When vacancy-assisted Fe migration in aluminum [Fm-3m, #225] (Al-site substitutional–vacancy pair, vacancy also on the Al site) is calculated with DFT (r2SCAN), the magnetic moment of Fe at the transition state is 2.73 Bohr magnetons, the saddle-point relaxation volume is -6.0 Å³ and the nearest iron-aluminum distance at the transition state is 2.51 angstrom.